First-principles data

Compound  Space group  Case  Functional  Remark  Result
Cs3AlF6  I4/m  -  rev-vdW-DF2  doubtful: it includes the strain energy of another functional's geometry  formation energy -3.25 eV/atom
CuAlOSe  P4/nmm  -  r2SCAN+rVV10  -  lattice constant a 3.512 Å; lattice constant c 8.712 Å; density 5.734 g/cm³; mean distance to the nearest neighbour 2.208 Å; shortest distance from Al to its first shell of neighbours 1.930 Å; longest distance from Al to its first shell of neighbours 1.930 Å
RbCaH3  Pm-3m  +1.6% biaxial strain in the (001) plane  DFT-PBEsol  doubtful  mean electron effective mass 0.49 m_e
KNaLiAg3P2  R3m  -  DFT-r2SCAN  -  volume 22.2 Å³/atom
Mo2NbSnS8  Amm2  -0.8% uniaxial strain parallel to [001]  HSE12  -  density of states within about 0.4 eV of the Fermi level 0.202 states/eV per atom
NiZrO3  R-3  on the lattice of NiTiO3  DFT-r2SCAN  -  largest spin moment on one atom 1.639 μB
Sr5Pt4  C2/m  -  MACE-MPA-0 (machine-learned potential)  -  volume 30.0 Å³/atom
HfTiVTe6  P3m1  +0.8% (0001) biaxial strain  r2SCAN+D3(BJ)  -  lattice constant a 3.857 Å; lattice constant c 19.46 Å; density 6.904 g/cm³; mean distance to the nearest neighbour 2.790 Å; shortest distance from Te to its first shell of neighbours 2.735 Å; longest distance from Te to its first shell of neighbours 2.858 Å